Computed values

1. NiZnAsBr (space group P21/m): r²SCAN+rVV10 formation energy from the elements -0.51 eV atom⁻¹
2. HgInSbTe (space group Cmmm), (331) surface: r²SCAN+rVV10 (remark: perhaps lowered by a distortion) γ_surf 0.26 J/m2
3. La3BiS3 (space group R3c), (10-10) surface plane: r²SCAN+rVV10 (remark: may be polar) γ_surf 0.80 J/m2
4. antiperovskite Mn3CuN (space group Pm-3m): r2SCAN (remark: the magnetic order is undecided) largest local moment 3.18 Bohr magnetons, volume magnetization μ0M 2.04 T, absolute value of the spin polarization at EF 6 %, ferromagnetic stabilization energy relative to the lowest competing magnetic order 2.3 meV per magnetic atom [experimental value: Mn3CuN (tetragonal, P4/mmm): ordered moment = 1.12 μB (for Mn, Mn III site, approximate)]
5. InAl(BO3)2 (space group C2): r2SCAN modulus of rigidity (G) 79 GPa, elastic modulus (E) 207 GPa
6. V3Cu2 (space group I4/mmm): r2SCAN ρ_calc 7.28 g/cm³, cohesion energy 4.36 eV atom⁻¹, DOS(EF) 0.624 per eV per atom
7. B6Sb (space group R-3m): r²SCAN+rVV10 magnetization M 0.00 μB per atom
8. La3TiO6 (space group F-43m): r²SCAN+U largest local moment 0.15 Bohr magnetons, volume magnetization μ0M 0.06 T, absolute value of the spin polarization at EF 99 %